hexagonal La2O3 [P-3m1], Al on La's site next to a vacancy of O, charge +1, spin 1/2, on the O site with 6 La at a mean 2.73 Å, about Cs symmetry, nucleus: La with 6 O at 2.32 to 2.70 Å, 4.15 Å from the atom with the most spin, mean of 2 alike by r2SCAN on HSE06 geometries (remark: the isotropic part lacks core polarization) -> isotropic ¹³⁹La hyperfine coupling a 126 MHz, axial ¹³⁹La hyperfine coupling b (A∥ = a + 2b) 16.8 MHz